First-principles data

Q: What does r2SCAN+rVV10 give for GaCu2Se2I (space group #36)?
A: The volume is 23.1 Å³ per atom.